Simulation summary

When CoWTaTi in F$\bar{4}$3m, no. 216 is calculated with r²SCAN, the density of states within about 0.4 eV of the Fermi level is 0.566 states/eV per atom.

When GaAlNi$_{2}$Pd$_{2}$Pt$_{2}$ in Pmmm, no. 47 (1 + 1 superlattice) is calculated with PBEsol+SOC, the density of states within about 0.4 eV of the Fermi level is 0.888 states/eV per atom, the largest spin moment on one atom is 0.250 μB and the largest orbital moment on one atom, in size is 0.018 μB.